bare Cu(111), ordered monolayer of the carboxylic acid C12H22O2 (R-COOH → RCOO* + ½ H2, R = undec-10-enyl) by r2SCAN+rVV10 on rev-vdW-DF2 geometries (remark: not checked against measurements; a small difference, which magnifies errors) => incremental reaction energy per added molecule (3.64 → 4.55 nm⁻², negative if exothermic) -1.6 eV, incremental reaction energy per added molecule (4.55 → 5.21 nm⁻², negative if exothermic) -1.8 eV